Ba2GaSbN (P21/m) | r2SCAN+rVV10 | V_zz at the Ga nucleus -11.2 ×10²¹ V/m² | gallium electric field gradient (EFG) asymmetry parameter 0.29 | unsigned quadrupole coupling constant (QCC) of Ga 46.5 MHz | Ga NQR frequency ν_NQR (highest line) 23.6 MHz | V_zz at the Sb nucleus -18.7 ×10²¹ V/m² | antimony electric field gradient (EFG) asymmetry parameter 0.63